Simulation summary

When the formation of ZnBr(OH)(H$_{2}$O)$_{2}$ and SeHBr from Br$_{2}$ and Zn(OH)(SeH)(H$_{2}$O)$_{2}$ in aqueous solution (undissociated molecules at 1 mol/L in pure water, no explicit solvent) is calculated with r2SCAN-D4/SMD//B3LYP-D4 (remark: checked against only a few measurements), the Δ$_{r}$G(25 °C) is -120.7 kJ mol⁻¹.
When F on O's site next to Mg on Hf's site in HfO2 (space group Pca21) (charge 0, spin 1/2, on the O site with 3 Hf at a mean 2.10 Å, about C1 symmetry, nucleus: Hf with 7 O at 2.02 to 2.27 Å, 2.27 Å from the atom with the most spin) is calculated with PBEsol on HSE06 geometries (remark: this charge is never the stable one; the electron may be partly the host's own), the integrated spin magnetization in the atom's Voronoi volume is -0.009 electrons.
We ran r2SCAN with semicore states on a Zn atom (bonded to 4 O at 1.95 to 2.04 Å) in amorphous In-Zn oxide (In:Zn = 1:5) (defect-free, quenched sample 5) (remark: such values missed their lab check; a learned potential made the glass) and found that its electric quadrupole interaction constant C_Q(⁶⁷Zn) is 34.4 MHz.
When the band of the O-H stretch of weakly hydrogen-bonded OH bonded to Si (the higher in wavenumber of 2 such; 2 modes per cell) at the reacting site before the step O-H* + Si(nPr)Cl3 → O-Si(nPr)Cl2* + HCl on α-cristobalite SiO2(101) with 4.9 single silanols per nm² (1.6 nm² cell) is calculated with rev-vdW-DF2 (remark: such values missed their lab check in r2SCAN+rVV10), the harmonic band position averaged over modes with intensities as weights is 3622 cm^-1.
We ran DD-PBE0 on HSE06 geometries on Mn on Ga's site next to Zn on Ga's site in wurtzite GaN (space group P63mc) (charge 0, spin 3/2, about Cs symmetry) and found that its spin population summed over all Ga atoms is 0.10 electrons, its spin population summed over all Mn atoms is 2.99 electrons, its spin population summed over all N atoms is -0.10 electrons and its spin population summed over all Zn atoms is 0.00 electrons.
When the sulfur-vacancy pair ($\mathrm{S_{N}}$–$\mathrm{V_{Al}}$) in AlN (charge +1, spin 3/2, about Cs symmetry, nucleus: Al with 4 N at 1.88 to 1.90 Å, 1.88 Å from the atom with the most spin) is calculated with HSE06 hybrid DFT (remark: the ground state is unsure; the isotropic part lacks core polarization), the ²⁷Al Fermi contact coupling A$_{iso}$ is -9.40 MHz and the axial part b of the aluminum-27 hyperfine interaction (A∥ = A$_{iso}$ + 2b) is 0.29 MHz.
When the aqueous oxidation of the Ge-H bond of Ge(GeH3)3-H (a cluster model of germanium) by peracetic acid with HF (3 further explicit waters, etchant at 1 mol/L, its parts already together, one-step oxidation) is calculated with PBE0-D3(BJ)/SMD//B3LYP-D4 (remark: this method missed its lab check; the change with temperature is unreliable; B3LYP-D4 and ωB97M-V disagree, so the saddle may be misplaced; ωB97M-V's barriers for Ge and SiGe are far above those from measured etch rates), the base-10 logarithm of the per-bond Eyring rate in s⁻¹ at 80 °C and a pre-associated etchant concentration of 1 mol L⁻¹ is -1.4.
We ran ωB97M-V//ωB97X-D3(BJ) on the gas-phase dissociative electron attachment e⁻ + In(NH2)(NHtBu)2 → In(NHtBu)2 + NH2⁻ (remark: not checked against measurements) and found that its thermochemical threshold at 0 K is 2.42 eV.
When an extra Bi atom in amorphous Ni50Zr50 (relaxed from the largest voids, mean over sites) is calculated with r2SCAN meta-GGA (remark: a learned potential made the glass), the atoms-in-molecules (AIM) charge on Bi in its relaxed site is -0.88 e, the V$_{Bader}$(Bi) at the energy minimum is 26.5 Å^3, the magnetic moment of Bi at rest is 0 μB and the shortest Bi–X distance (X = any atom), relaxed geometry is 2.62 angstrom.
When a free-standing (001) film of 6 cation layers cut from tetragonal (P42/nmc) ZrO2 (indexed on a 3.6 × 3.6 × 5.2 Å cell, with 1 × (O replaced by 2 F) on each face per 26 Å² cell) is calculated with PBEsol on r2SCAN+rVV10 geometries (remark: not checked against measurements; the film left that phase as it relaxed, and what it became depends on the search; the bare film is only metastable), the E(products) − E(reactants) per O replaced by 2 F when the clean slab reacts with HF and liberates H$_{2}$O is -2.600 eV.
We ran LAK on r2SCAN geometries on an O atom (bonded to 2 In and 1 Ga; 2.59 Å from the defect) at an O vacancy holding one H (charge -1; as H on metal; the missing O was bonded to 1 In and 2 Ga; nearest metals Ga at 1.3 Å, Ga at 2.0 Å, In at 2.2 Å, Ga at 3.5 Å and Ga at 3.6 Å) in a-In-Ga-O (cation ratio In:Ga = 1:5) (remark: such values missed their lab check; a learned potential made the glass; metals trap two of the electrons, and in HSE06 such forms are almost never as stable as charge +1) and found that its ¹⁷O quadrupolar coupling constant C_Q is 4.87 MHz.
We ran PBEsol ΔSCF on HSE06 geometries on an O atom (bonded to 2 Si at 1.63 to 1.66 Å with an angle of 137°; 3.3 Å from the defect's centre; 0.8 Å into the amorphous SiO2 from the interface) at interstitial H (charge 0; spin moment 1 μB; 2.0 Å into the amorphous SiO2 from the interface) in a stack of SiO$_{2}$/Si(111) (remark: atoms' shifts narrowly missed their lab check; one small model of the interface; the mean of any spin-split line; a bond of the stack has broken) and found that its XPS binding-energy shift of O 1s from the same atom's defect-free value is 0.01 eV.
When the reaction Rh(MeCp)(chd)* → Rh(cyclo[CH2CHCHCHCHCH])(MeCp)* + H* on Rh(111) precovered with 10.2 H per nm² (1.57 nm² cell, chd: 1,3-cyclohexadiene) is calculated with RPBE//rev-vdW-DF2, the ΔE$_{a}$,app (covered − clean), with gas-phase reference states is 0.20 eV.
When gas-phase ligand exchange between TiH$_{3}$I and SiH$_{4}$ to form TiH$_{4}$ and SiH$_{3}$I is calculated with CCSD(T)//ωB97X-D3(BJ) (remark: not checked against measurements), the 298 K reaction enthalpy is 134.9 kJ mol⁻¹.
When the reaction AsH2C(CH3)3(g) + Cl* → AsHC(CH3)3* + HCl(g) (exchange with a surface group; the molecule's H atom bonds to the surface group's Cl atom, and the rest of the molecule stays on the surface) at a surface Al atom on otherwise unpassivated AlAs(110) surface (a neighbouring As bears H, 1.36 nm² cell) is calculated with r2SCAN+rVV10, the change in zero-point energy on adsorption, before reaction is 0.02 eV and the change in zero-point energy from the separated reactants to the separated products is -0.07 eV.
When initially unpassivated InP(110) with bromine adsorbed to an areal density of 1.4 atoms/nm² (1.47 nm² cell) is calculated with rev-vdW-DF2//r2SCAN+rVV10 (remark: r2SCAN+rVV10 missed its lab check on level shifts), the ΔV$_{vac}$ relative to the unmodified surface, referenced to the bulk-like potential in the slab interior is 0.37 eV.
When gaseous InMe2(OiPr) (name: isopropoxodimethylindium) is calculated with G0W0@ωB97X-D3(BJ)//ωB97X-D3(BJ) (remark: not checked against measurements), the ionisation energy of occupied level 8, counted from the highest, degenerate levels grouped is 14.5 eV, the ionisation energy of occupied level 9, counted from the highest, degenerate levels grouped is 14.9 eV, the ionisation energy of occupied level 10, counted from the highest, degenerate levels grouped is 15.8 eV, the ionisation energy of occupied level 11, counted from the highest, degenerate levels grouped is 18.6 eV, the ionisation energy of occupied level 12, counted from the highest, degenerate levels grouped is 21.8 eV and the ionisation energy of occupied level 13, counted from the highest, degenerate levels grouped is 22.1 eV.
We ran r2SCAN-D4//ωB97X-D3(BJ) on the gas-phase dissociative ionization e⁻ + Ta(NMe2)4 → Ta(NMe2)3 + NMe2⁺ (rearranged) + 2 e⁻ (remark: not checked against measurements) and found that its thermochemical threshold at 0 K is 9.44 eV.
We ran r2SCAN+rVV10 with HSE06 band edges on a lead dopant on an aluminum site in Al$_{4}$Sb$_{3}$As (space group P$\bar{4}$3m) (an ordered alloy, in the growth that favours it most, with chemical potentials relative to the elements of -0.07 eV for Pb and -0.48 eV for Al) (remark: not checked against measurements) and found that its formation energy in the +1 charge state with the Fermi level at the valence band maximum is 0.19 eV, its formation energy in the 0 charge state with the Fermi level at the valence band maximum is 1.19 eV, its formation energy in the -1 charge state with the Fermi level at the valence band maximum is 2.52 eV and its formation energy (E$_{F}$ = E$_{g}$/2) is 0.90 eV.
We ran optB86b-vdW on r2SCAN geometries on dissolved Na in Mo3Si (space group Pm-3n) (rich limits set by the pure elements or spontaneous vacancies, ignoring other compounds) (remark: not checked against measurements) and found that its equilibrium activation energy for diffusion by the interstitial mechanism, relative to its most stable site (Mo-rich limit) is 6.53 eV and its equilibrium activation energy for diffusion by the interstitial mechanism, relative to its most stable site (Si-rich limit) is 6.94 eV.
We ran LAK on r2SCAN geometries on an O atom (bonded to 1 In, 1 Ga and 1 Zn at 1.81 to 2.12 Å) in amorphous indium gallium zinc oxide with an atomic ratio of In:Ga:Zn = 2:1:3 (defect-free, quenched sample 4) (remark: such values missed their lab check; a learned potential made the glass) and found that its ¹⁷O quadrupolar coupling constant C_Q is 4.12 MHz.
When an In atom (neighbours O at 2.08, 2.16, 2.20 and 2.29 Å; H at 1.73 Å; nearest metal In at 3.26 Å; 1.73 Å from the defect) at two interstitial H from a split H2 (charge 0; as one H on metal and a hydroxyl; the metals nearest to either H are In at 1.7 Å, Ga at 2.5 Å, In at 2.7 Å, In at 2.8 Å and In at 3.0 Å) in a-In-Ga-O (cation ratio In:Ga = 2:1) is calculated with HSE06 ΔSCF on r2SCAN geometries (remark: not checked against measurements; a learned potential made the glass), the indium 3d core-level binding energy minus its mean value in the film without defects is -0.10 eV.
When gaseous ZnEt(iBu) (name: ethyl(isobutyl)zinc) is calculated with binary-encounter-Bethe (BEB) theory on Hartree-Fock orbitals with an ωB97M-V threshold (remark: this method missed its lab check), the maximum total EI cross section is 19.2 Å².
We ran r2SCAN meta-GGA on a Zn atom (bonded to 3 O; 2.50 Å from the defect) at two interstitial H from a split H2 (charge 0; as one H on metal and a hydroxyl; the metals nearest to either H are Zn at 1.6 Å, Ga at 2.5 Å, Zn at 2.5 Å, Ga at 3.2 Å and In at 3.7 Å) in a-InGaZnO$_{4}$ at a low density of 4.75 g/cm³ (remark: such values missed their lab check; a learned potential made the glass) and found that its electric quadrupole interaction constant C_Q(⁶⁷Zn) is 54.8 MHz and its quadrupolar asymmetry parameter η$_{Q}$ is 0.16.
When the formation of NH$_{2}$NH* and H* from N$_{2}$H$_{4}$* on the Ru(10$\bar{1}$5) slab with Cp preadsorbed at a surface density of 1.8 nm⁻² (1.69 nm² cell) is calculated with harmonic transition-state theory on r2SCAN+rVV10//rev-vdW-DF2 (remark: the same calculation in rev-vdW-DF2 missed its lab check on clean surfaces' barriers; any barrier to entering the layer is left out), the log10 γ (reaction probability per gas-phase collision with the surface, no blocking by the layer, 300 °C) is 0.0.
When an O atom (bonded to 2 Ga and 1 Zn; 2.74 Å from the defect) at an O vacancy (charge 0; the missing O was bonded to 3 Ga; nearest metals Ga at 1.4 Å, Ga at 1.6 Å, Ga at 2.0 Å, Zn at 3.4 Å and Ga at 3.5 Å) in a-Ga-Zn-O (cation ratio Ga:Zn = 2:1) is calculated with r2SCAN meta-GGA (remark: such values missed their lab check; a learned potential made the glass), the ¹⁷O quadrupolar coupling constant C_Q is 4.88 MHz and the quadrupolar asymmetry parameter η$_{Q}$ is 0.64.
We ran RPBE//r2SCAN+rVV10 on the reaction O-H* + Si(OEt)4 → O-Si(OEt)3* + EtOH (first ligand exchange) on hydroxylated α-Al2O3(0001), with 15.3 bridging OH per nm² (1.37 nm² cell) (remark: r2SCAN+rVV10 missed its lab check on barriers; a lower path may exist) and found that its E$_{act}$, greatest rise from an energy minimum to a first-order saddle point is 1.66 eV and its ΔE‡_rev, largest rise from a minimum to a saddle is 1.48 eV.
We ran HSE06 hybrid DFT on the boron-lithium pair ($\mathrm{B_{Mg}}$–$\mathrm{Li_{Mg}}$) in MgO (in its lowest form at each charge) (remark: the supercell may bias an open shell's anisotropy; a charge isn't stable at this strain; not checked against measurements) and found that its formation energy relative to the unstrained crystal at +2% biaxial strain in the (001) plane, most stable orientation, defect charge -1, Fermi energy at the valence band edge is -131 meV.
We ran r2SCAN on HSE06 geometries on the phosphorus-titanium pair ($\mathrm{P_{Si}}$–$\mathrm{Ti_{Hf}}$) in HfSiO$_{4}$ (space group I4$_{1}$/amd) (charge 0, spin 1/2, about C2v symmetry, nucleus: Si with 4 O at 1.63 Å, 3.5 Å from the atom with the most spin, mean of 2 alike) and found that its integrated spin magnetization in the atom's Voronoi volume is 0.001 electrons.
When a Ga atom (bonded to 4 O; 3.16 Å from the defect) at an O vacancy holding two H (charge +2; as one H on metal and a hydroxyl; the missing O was bonded to 1 In, 1 Ga and 2 Zn; nearest metals Zn at 1.9 Å, Zn at 2.0 Å, Ga at 2.2 Å, In at 2.4 Å and Ga at 3.5 Å) in amorphous indium gallium zinc oxide with an atomic ratio of In:Ga:Zn = 1:4:1 is calculated with LAK on r2SCAN geometries (remark: such values missed their lab check; a learned potential made the glass; the structure isn't a minimum in HSE06), the gallium-71 quadrupolar coupling C_Q is 12.6 MHz.
When O-site N near the a-HfO$_{2}$/a-In$_{3}$GaZn$_{2}$O$_{8}$ interface (0.5 Å into the amorphous HfO2 from interface 1, at a site bonded to 2 Hf + 1 In + 1 Zn) is calculated with HSE06 hybrid DFT (remark: one site in one model), the integrated spin density in charge state +3 is 0.00 μB, the closest-neighbor bond length of the N atom, to O, charge state +3 is 1.420 angstrom and the IAO-based partial atomic charge on N at total charge +3 is -0.19 e.
When N$_{2}$H$_{4}$ adsorbed at a hydroxylated β-Ga$_{2}$O$_{3}$(010) surface with 5.8 singly coordinated and 5.8 bridging OH per nm² (coverage 0.73 per nm², intact) is calculated with r2SCAN+rVV10 (remark: not checked against measurements), the adsorption energy, negative when adsorption is favourable is -1.57 eV.